Computed values

At the PBEsol on r2SCAN geometries level, Al on Mo's site (1.0 Å outside the electrode's outer plane; nearest its centre are Al at 0.0 Å, O at 1.8 Å and O at 1.9 Å) in a stack of amorphous Al2O3 film with Mo(110) top and bottom electrodes and 6.2 × 10¹⁴ cm⁻² of extra oxygen (remark: atoms' shifts narrowly missed their lab check; one small model of the interface; the stack has a lower, rebuilt form) shows a defect-induced initial-state Al 2p core-level shift for one atom 3.1 Å from the defect center of -0.04 eV, a defect-induced initial-state Mo 3d binding-energy shift for one atom 3.2 Å from the defect center (lower-valued of 2 site types at that distance) of -0.07 eV, a mean initial-state Mo 3d core-level shift (CLS) in binding energy due to the defect for 2 atoms at 3.2 Å from its centre (higher in value of 2 inequivalent sets there) of 0.01 eV, a defect-induced initial-state O 1s core-level shift for one atom 3.3 Å from the defect center of -0.18 eV, a defect-induced initial-state Mo 3d core-level shift for one atom 3.4 Å from the defect center of -0.08 eV and a mean initial-state Mo 3d core-level shift (CLS) in binding energy due to the defect for 2 atoms at 3.5 Å from its centre of -0.07 eV.
At the PBEsol on r2SCAN geometries level, W on Al's site (2.4 Å into the amorphous Al2O3 from the electrode's outer plane; nearest its centre are W at 0.0 Å, O at 1.9 Å and O at 1.9 Å) in a stack of amorphous Al2O3 between W(110) electrodes with 6.2 more O per nm² (remark: atoms' shifts narrowly missed their lab check; one small model of the interface; the stack has a lower, rebuilt form; includes a wider rearrangement of the stack) shows a defect-induced initial-state Al 2p binding-energy shift for one atom 3.4 Å from the defect center (higher-valued of 2 site types at that distance) of -0.04 eV, a defect-induced initial-state O 1s binding-energy shift for one atom 3.5 Å from the defect center (lower-valued of 2 site types at that distance) of -0.32 eV, a defect-induced initial-state O 1s binding-energy shift for one atom 3.5 Å from the defect center (higher-valued of 2 site types at that distance) of 0.65 eV and a defect-induced initial-state Al 2p core-level shift for one atom 3.5 Å from the defect center of -0.18 eV.
According to PBEsol on HSE06 geometries, interstitial H (charge +1; 4.0 Å into the amorphous Al2O3 from the interface at the Si face (0001) of 4H-SiC; nearest its centre are H at 0.0 Å, O at 1.0 Å and O at 2.2 Å) in a stack of Al2O3/4H-SiC(0001) interface (remark: atoms' shifts narrowly missed their lab check; one small model of the interface) has a defect-induced initial-state Al 2p core-level shift for one atom 3.1 Å from the defect center of 0.31 eV, a defect-induced initial-state O 1s core-level shift for one atom 3.1 Å from the defect center of 0.52 eV and a defect-induced initial-state O 1s core-level shift for one atom 3.2 Å from the defect center of 0.44 eV.
At the PBEsol on HSE06 geometries level, an O vacancy (charge 0; 5.2 Å into the amorphous Al2O3 from the interface; nearest its centre are Al at 1.9 Å, Al at 2.1 Å and Al at 2.1 Å) in a stack of Al2O3 on SiO2 (both amorphous) (remark: atoms' shifts narrowly missed their lab check; one small model of the interface) shows a defect-induced initial-state Al 2p core-level shift for one atom 3.0 Å from the defect center of -0.07 eV, a defect-induced initial-state O 1s core-level shift for one atom 3.1 Å from the defect center of -0.22 eV, a defect-induced initial-state O 1s core-level shift for one atom 3.2 Å from the defect center of 0.10 eV, a defect-induced initial-state Al 2p core-level shift for one atom 3.3 Å from the defect center of 0.09 eV and a defect-induced initial-state O 1s core-level shift for one atom 3.3 Å from the defect center of -0.02 eV.